Calculated properties

Y₃PtZn₃Si₂(101̄0) in P6̄2m, No. 189 (film thickness 11.7 Å) was studied in r2SCAN+D3(BJ)-ATM, where its N(E) within ~0.2 eV of E_F equals 0.424 states/eV per atom.
Within DFT-r2SCAN, an As_P center in chalcopyrite CdGeP₂ (sublattice concentration 1/16) is found to have a ΔE_sub of 0.06 eV.
Within DFT-r2SCAN, MoIr8 in I4/mmm is found to have a N(E) within ~0.2 eV of E_F of 0.737 states/eV per atom.
Within HSE06+D3(BJ), an atomically thin sheet of ScCl in R3̄m, No. 166 (3-layer) is found to have a calculated electronic band gap of 0.00 eV.